formula	symmetry	system	functional	remark	isotropic ¹¹⁵In hyperfine coupling a [MHz]	axial ¹¹⁵In hyperfine coupling b (A∥ = a + 2b) [MHz]
bixbyite In2O3	Ia-3	vanadium (V, which isn't a vacancy) on In's site, charge +1, spin 1/2, on the In site with 6 O at a mean 2.19 Å, about C2 symmetry, nucleus: In with 6 O at 2.11 to 2.26 Å, 3.83 Å from the atom with the most spin, mean of 2 alike	PBEsol on HSE06 geometries	the isotropic part lacks core polarization	70.8	0.64
cubic indium phosphide	No. 216	$\mathrm{P_{In}}$-$\mathrm{P_{In}}$ pair, charge -1, spin 1/2, about C1 symmetry, nucleus: In with 4 P at 2.55 to 2.58 Å, 4.41 Å from the atom with the most spin	DD-PBE0 on HSE06 geometries	this charge is never the stable one; the isotropic part lacks core polarization	127	7.66
InGaZnO4	P2/m	vacancy of O, Ga and Zn ordered in rows, charge +1, spin 1/2, on the O site with 3 In and 1 Zn at a mean 2.12 Å, about Cs symmetry, nucleus: In with 5 O at 2.12 to 2.20 Å, with the most spin	r²SCAN on HSE06 geometries	this charge is never the stable one; the isotropic part lacks core polarization	1018	28.4